crystal & symmetry & system & theory & result \\
\hline
Y3SiSe2 & Immm & - & r2SCAN+rVV10 & calculated density 5.16 g/cm^3; E_hull (compound itself excluded from the hull) -7 meV per atom; atomisation energy per atom 5.65 eV atom⁻¹; DOS at EF 0.28 per eV per atom \\
AlZnCs2As2I & I-4m2 & - & DFT-r2SCAN & calculated density 4.77 g/cm^3; E_hull (compound itself excluded from the hull) 26 meV per atom; atomisation energy per atom 2.86 eV atom⁻¹ \\
PdKF5 & P212121 & - & DFT-r2SCAN & calculated density 3.97 g/cm^3; E_hull (compound itself excluded from the hull) -29 meV per atom; atomisation energy per atom 3.35 eV atom⁻¹ \\
TaTiBaRbO6 & P3m1 & - & DFT-r2SCAN & calculated density 6.61 g/cm^3; E_hull (compound itself excluded from the hull) 31 meV per atom; atomisation energy per atom 6.36 eV atom⁻¹ \\
LiCu3Tc6Te3S8 & R-3c & - & DFT-r2SCAN & calculated density 5.03 g/cm^3; E_hull (compound itself excluded from the hull) 24 meV per atom; atomisation energy per atom 4.46 eV atom⁻¹ \\
KCsAs & R-3m & - & DFT-r2SCAN & calculated density 3.57 g/cm^3; E_hull (compound itself excluded from the hull) 26 meV per atom; atomisation energy per atom 1.95 eV atom⁻¹ \\
Al2Rh3Mg & P4/mmm & - & DFT-r2SCAN & calculated density 7.84 g/cm^3; E_hull (compound itself excluded from the hull) 6 meV per atom; atomisation energy per atom 5.21 eV atom⁻¹; DOS at EF 0.20 per eV per atom \\
Ga2Pd7O10 & Imm2 & spin-restricted & DFT-r2SCAN & calculated density 7.59 g/cm^3; atomisation energy per atom 4.22 eV atom⁻¹; DOS at EF 0.07 per eV per atom \\